{"compound": "amorphous mixed oxide of indium, gallium and zinc in the atomic proportions 3:2:1", "system": "Ga atom (with a share of the trapped electrons; neighbours O at 1.83, 1.88 and 1.95 Å; nearest metal In at 2.63 Å; 2.48 Å from the defect) at an O vacancy (charge 0; the missing O was bonded to 1 In, 1 Ga and 1 Zn; nearest metals Zn at 2.1 Å, In at 2.3 Å, Ga at 2.5 Å, Ga at 2.6 Å and Zn at 3.2 Å)", "method": "r2SCAN", "remark": "such values missed their lab check; a learned potential made the glass; the sign means little, as η is near 1", "⁷¹Ga quadrupolar coupling constant C_Q [MHz]": 13.9, "electric field gradient asymmetry parameter": 0.84}
{"compound": "polar orthorhombic hafnium oxide", "space_group": "Pca2_1, No. 29", "system": "substitutional magnesium on the hafnium site next to substitutional silicon on the hafnium site, charge -1, spin 1/2, about C1 symmetry, nucleus: O with 1 Mg at 2.03 Å and 2 Hf at 2.04 to 2.11 Å, 2.98 Å from the atom with the most spin", "method": "PBEsol on HSE06 geometries", "remark": "this charge is never the stable one; the electron may be partly the host's own", "¹⁷O isotropic hyperfine coupling constant [MHz]": -3.87, "¹⁷O dipolar hyperfine coupling T (A∥ = a_iso + 2T) [MHz]": -5.28, "nuclear quadrupole coupling constant of ¹⁷O [MHz]": 1.17, "net unpaired spin inside the atomic Voronoi polyhedron [electrons]": 0.033}
{"compound": "BH2 on B-precovered Ru(0001) (23.6 B/nm²)", "system": "1.02 nm² cell", "method": "RPBE//rev-vdW-DF2", "remark": "the same calculation in rev-vdW-DF2 missed its lab check on clean surfaces; the layer has a lower arrangement that the search missed; the search may have missed a lower arrangement of the layer", "formation energy referenced to gas-phase BH3 and H2 [eV]": -1.48, "ΔE_ads relative to the clean surface (positive = weaker adsorption) [eV]": 0.30}
{"compound": "gaseous InEt3", "system": "name: triethylindium", "method": "binary-encounter-Bethe (BEB) theory on G0W0 levels//ωB97X-D3(BJ)", "remark": "not checked against measurements", "electron impact energy at maximum σ_ion [eV]": 71}
{"compound": "crystalline ZrF4", "space_group": "C2/c", "system": "etch reaction ZrF4(s) + 2 NMe3(g) → ZrF4(NMe3)2(g)", "method": "rev-vdW-DF2//r2SCAN+rVV10", "remark": "only r2SCAN+rVV10 has a lab check's verdict", "overall reaction energy per atom removed [eV]": 0.01}
{"compound": "the reaction cyclo[CH(SiI3)CHCHCHCH]* → (Cp)* + SiI3* on Si/Ti-terminated C54-TiSi2(131) (axes a < b < c)", "method": "r2SCAN+rVV10//rev-vdW-DF2", "remark": "not checked against measurements", "ΔrE for separately adsorbed species [eV]": -2.52}
{"compound": "amorphous InGaZnO4 (cooled at 3 K/ps)", "system": "O atom (neighbours Ga at 1.81 Å (which has 5 O), Ga at 1.83 Å (3 O), In at 2.17 Å (5 O); 3.46 Å from the defect) at an O vacancy holding one H (charge -1; as H on metal; the missing O was bonded to 3 Ga; nearest metals Ga at 1.7 Å, Ga at 2.0 Å, Ga at 2.2 Å, Ga at 3.0 Å and Zn at 3.3 Å)", "method": "r2SCAN ΔSCF", "remark": "not checked against measurements; a learned potential made the glass; metals trap two of the electrons, and in HSE06 such forms are almost never as stable as charge +1; without the cell's charged background, about 0.2 eV higher per unit of positive charge", "core-electron binding energy shift ΔCEBE of O 1s from the O mean in the defect-free film [eV]": -0.16}
{"compound": "bare InP(110) surface", "system": "band of the In-Cl stretch of Cl bonded to In (one mode per cell) at the reacting site after the step MoO2Cl2 → MoO2Cl* + Cl*, 1.5 nm² cell", "method": "r2SCAN+rVV10", "remark": "the product may have lower forms", "harmonic wavenumber [cm^-1]": 327}
{"compound": "gaseous Ru(CO)(tBu-dad)", "system": "name: carbonyl(1,4-di-tert-butyl-1,4-diazabutadiene)ruthenium", "method": "ωB97M-V without VV10//ωB97X-D3(BJ)", "remark": "a ground state's spin is unsure", "molecular dipole moment [D]": 2.36}
{"compound": "single cobalt adatom on Cu(111) whose surface layer is a quarter Mg", "method": "PBEsol", "remark": "not checked against measurements; the added element's arrangement is assumed", "Ea for hopping along the fast-diffusion direction [eV]": 0.829, "activation energy for adatom exchange with a surface atom [eV]": 0.873}
{"compound": "three-coordinate As bonded to three Si atoms in place of a dangling-bond C near the boundary between SiO2 and the ±(0001) faces of 4H-SiC", "system": "1.0 Å into the 4H-SiC from interface 2, the C face, (000-1), of 4H-SiC against SiO2", "method": "r2SCAN", "remark": "one site in one model; shallow levels aren't counted", "stable charge state across the 4H-SiC band gap [e]": 0.00}
{"compound": "palladium", "space_group": "Fm-3m, No. 225", "system": "argon interstitial, Ar takes a site of Pd and pushes that atom out, under 1 bar of Ar, if no compound forms", "method": "RPBE on rescaled r2SCAN geometries", "remark": "not checked against measurements; run without spin, though r2SCAN would give the crystal moments; the small cell strains the interstitial, raising its energy", "base-10 logarithm of the solid solubility of argon at 100 °C in atoms per matrix atom": -116.4, "base-10 logarithm of the solid solubility of argon at 400 °C in atoms per matrix atom": -66.8, "base-10 logarithm of the solid solubility of argon at 800 °C in atoms per matrix atom": -43.8}
{"compound": "AlN (P63mc) with C on 1.39% of the Al sites (6.7×10²⁰ cm⁻³)", "system": "periodic array of neutral dopants, at the undoped r2SCAN lattice, site symmetry m, no spin-orbit coupling", "method": "LAK on r2SCAN geometries", "remark": "not checked against measurements; another form is close in energy, and other methods may prefer it", "theoretical second-lowest minority-spin impurity band in the forbidden gap, mean energy relative to the valence band edge [eV]": 5.19, "theoretical onset of the second-lowest minority-spin impurity band within the bandgap above E_VBM [eV]": 5.09, "theoretical E_top of the second-lowest minority-spin gap impurity band, referenced to EV [eV]": 5.23, "fractional occupancy of the second-lowest impurity band in the band gap, minority spin [%]": 0.0, "C weight of the second-lowest minority-spin in-gap impurity band [%]": 48, "share of the second-lowest minority-spin intragap impurity band carried by the host atoms adjacent to the C dopant [%]": 10}
{"compound": "HZO", "space_group": "Pc, No. 7", "system": "substitutional strontium on the hafnium site next to substitutional strontium on the hafnium site, polar orthorhombic phase, Hf and Zr in alternate (001) planes, charge -1, spin 1/2, about C1 symmetry, nucleus: Zr with 7 O at 2.03 to 2.38 Å, 2.11 Å from the atom with the most spin", "method": "r2SCAN on HSE06 geometries", "remark": "this charge is never the stable one", "net unpaired spin inside the atomic Voronoi polyhedron [electrons]": -0.012}
{"compound": "N_O + F near the interface of amorphous Al2O3 on amorphous InGaZnO4", "system": "6.5 Å into the amorphous InGaZnO4 from interface 1", "method": "HSE06", "remark": "one site in one model; a metastable level; includes a wider rearrangement of the stack; its depth differs with its charge; this method missed its lab check", "+3/+2 CTL referenced to the VBM of amorphous InGaZnO4 [eV]": 1.58, "-1/-2 CTL referenced to the VBM of amorphous InGaZnO4 [eV]": 1.34}
{"compound": "zinc-blende ZnS", "space_group": "F-43m", "system": "interstitial F, with the pure elements as reservoirs", "method": "rev-vdW-DF2 with HSE06 band edges", "remark": "a lower state may be missing; not checked against measurements", "formation energy with the Fermi level at midgap [eV]": -1.77, "energetically most favorable charge state, Fermi level halfway between VBM and CBM [e]": -1}
{"compound": "alpha-quartz SiO2", "space_group": "P3221", "system": "Tc on Si's site, net spin 3 μB at charge 0 and 4 μB at charge -1", "method": "HISS + one-dimensional multiphonon theory with HSE06 coupling", "remark": "from an extrapolated curve; other routes probably dominate; depends on where the coupling is taken; such values missed their lab check badly, and real capture can be far faster", "direct multiphonon electron capture cross-section at room temperature, charge state 0 [cm²]": 1.8e-23}
{"compound": "substitutionally doped TiO2 (α-PbO2 prototype, 16 formula units) with P occupying 1 of the Ti sites and N occupying 1 of the O sites", "system": "lowest arrangement found, stress-free", "method": "LDA", "remark": "the same calculation in r2SCAN+rVV10 missed its lab check; the rutile cell is partly reconstructed; the rutile cell can't hold a distortion that may lower it; these methods wrongly put other TiO2 phases below rutile; the α-PbO2-type cell's phonons weren't tested", "energy difference ΔE relative to the rutile structure [meV per formula unit]": -10.3}
{"compound": "3C-silicon carbide", "system": "substitutional copper on the carbon site, charge +2, 1 unpaired electron, no free-carrier scattering, 1e20 defects/cm³", "method": "PBEsol (partly with r2SCAN force constants) + T-matrix and Boltzmann transport", "remark": "the same calculation in r2SCAN missed its lab check on dopants that give free carriers; the defect's scattering is probably a little low; leaves out scattering by the defect's spin or reorientation; may not be converged in the phonon mesh; rough, as its electronic state depends on the k-points; sensitive to a small gap between the defect's levels", "lattice thermal conductivity (LTC) at T = 200 K [W/m·K]": 166, "lattice thermal conductivity (LTC) at T = 400 K [W/m·K]": 115, "lattice thermal conductivity (LTC) at T = 600 K [W/m·K]": 89.5}
{"compound": "ceria", "space_group": "Fm-3m, No. 225", "system": "cleavage along the (311) plane, fluorite-type structure, cut between atomic planes 0.82 Å apart, with O outermost on both sides", "method": "PBEsol on rescaled r2SCAN geometries", "remark": "not checked against measurements; the clean faces are a reconstruction, which may need heat to form", "relaxed cleavage energy (sum over both faces, 1×1 cell) [J m⁻²]": 2.64}
{"compound": "a-SiC:H with 42 at.% H (modeled as Si40C44H60)", "system": "reaction Si-H + H2S → Si-SH + H2 of one molecule with one Si-H bond, at one 1.49 Å bond picked as typical, with the attacked Si bonded to 2 H and 2 C, and the leaving H to 1 Si", "method": "r2SCAN+rVV10", "remark": "barely checked against measurements; the glass is a bond-switching model; probably about 0.2 eV too low, to judge by coupled cluster on molecules", "ΔE‡ (relative to the separated gas molecule and glass) [eV]": 2.40, "activation energy Ea from the lowest-energy pre-reaction state at the bond [eV]": 2.10}
{"compound": "GaMe3 adsorbed on graphite(0001)", "system": "coverage 0.77 per nm², intact", "method": "r2SCAN+rVV10", "net Bader charge of the adsorbate [e]": -0.01, "change in surface work function due to the adsorbate [eV]": 0.07}
{"compound": "Si(110), with one H on each top Si atom", "system": "ordered monolayer of the alkene C8H8 (Si-H* + R-CH=CH2 → Si-CH2CH2R*, R = phenyl), 4.79 molecules per nm², 2 per cell", "method": "r2SCAN+rVV10 on rev-vdW-DF2 geometries", "remark": "this kind of calculation missed its lab check; such changes were mostly too negative", "work function shift relative to the uncoated surface, from the vacuum potential step in the absence of band bending [eV]": -0.57}
{"compound": "near-interface O interstitial in SiO2/Si(111)", "system": "2.9 Å into the amorphous SiO2 from interface 1, bonded to 1 O + 1 Si at charge 0, bonded to 2 Si at charge -2", "method": "HSE06", "remark": "one site in one model; a metastable level; this method missed its lab check; includes rebonding", "ΔQ (0/-1) [amu^½ Å]": 6.1}
{"compound": "Bi3SbTe6", "space_group": "R-3m, No. 166", "system": "substitutional boron on the tellurium site, an ordered alloy, on the 3a site with 6 Bi neighbours at a mean 3.26 Å", "method": "r2SCAN+rVV10 with HSE06 band edges", "remark": "spin-orbit coupling matters here, and is left out; an unsure finite-size correction; this method missed its lab check", "(+5/-3) thermodynamic transition level above the valence band edge [eV]": 0.31, "(+5/-3) thermodynamic transition level below the conduction band edge [eV]": 0.39}
{"compound": "amorphous In-Ga-Zn oxide (In:Ga:Zn = 2:1:1)", "system": "In atom (with a share of the trapped electrons; neighbours O at 2.12, 2.15, 2.18 and 2.29 Å; nearest metal Ga at 2.66 Å; 1.68 Å from the defect) at an O vacancy with one H 3.4 Å away (charge -1; as H on metal; the missing O was bonded to 3 In and 1 Zn; the metals nearest to the vacant site are Ga at 1.6 Å, In at 1.7 Å, In at 2.4 Å, Zn at 3.0 Å and In at 3.6 Å)", "method": "r2SCAN ΔSCF", "remark": "not checked against measurements; a learned potential made the glass; metals trap two of the electrons, and in HSE06 such forms are almost never as stable as charge +1; without the cell's charged background, about 0.2 eV higher per unit of positive charge", "core-electron binding energy shift ΔCEBE of In 3d from the In mean in the defect-free film [eV]": -0.49}
{"compound": "product complex of the gas-phase protolysis Rh(C2H4)2Cp + PH3 → Rh(C2H4)2(PH2) + CpH", "system": "singlet", "method": "ωB97M-V//ωB97X-D3(BJ)", "remark": "not checked against measurements", "enthalpy at 298 K with respect to the infinitely separated reactants [kJ mol⁻¹]": 39.1}
{"compound": "amorphous mixed oxide of indium, gallium and zinc in the atomic proportions 1:4:1", "system": "O atom (bonded to 3 Ga at 1.81 to 2.05 Å), defect-free, quenched sample 6", "method": "HSE06 on r2SCAN geometries", "remark": "such values missed their lab check; a learned potential made the glass", "¹⁷O quadrupole coupling C_Q (eQV_zz/h) [MHz]": 5.75}
{"compound": "an N vacancy near the interface of amorphous Al2O3 on amorphous Si3N4", "system": "3.1 Å into the amorphous Si3N4 from interface 2, at a site bonded to 3 Si", "method": "TASK", "remark": "one site in one model; a metastable level in HSE06; not converged with the cell's size; the same calculation in HSE06 missed its lab check", "+1/0 CTL referenced to the VBM of amorphous Si3N4 [eV]": 2.85}
{"compound": "α-gallium nitride", "system": "substitutional calcium on the gallium site next to a gallium monovacancy, net spin 1 μB at charge -1 and 2 μB at charge -2, in a metastable form at charge -2", "method": "DD-r2SCAN + one-dimensional multiphonon theory with HSE06 coupling", "remark": "one charge is never the lowest (negative U); the pair isn't bound at some charges; such values missed their lab check badly, and real capture can be far faster", "direct multiphonon electron capture cross-section at room temperature, charge state -1 [cm²]": 7.3e-17}
{"compound": "α-alumina", "space_group": "R-3c, No. 167", "system": "substitutional gallium on the aluminum site next to the copper interstitial, charge 0, spin 1/2, about C3 symmetry, nucleus: Al with 6 O at 1.87 to 1.95 Å and 1 Cu at 2.28 Å, 4.37 Å from the atom with the most spin", "method": "HSE06", "remark": "this charge is never the stable one; the isotropic part lacks core polarization", "²⁷Al Fermi contact coupling A_iso [MHz]": 4.88, "²⁷Al dipolar hyperfine coupling b (A∥ = a_iso + 2b) [MHz]": 0.75}
{"compound": "Zn monomer on bare ZrN(100)", "method": "r2SCAN+rVV10", "remark": "the program warned about an electronic state", "distance to the closest N atom at the transition state for the easiest surface hop [Å]": 2.96, "adatom z coordinate at the saddle point of the easiest hop, with the clean surface's topmost atom at z = 0 [Å]": 2.41, "net atomic charge from Bader analysis at the saddle of the easiest hop [e]": -0.32, "size of the adatom's Hirshfeld spin moment at the activated state of the easiest hop [μ_B]": 0.20}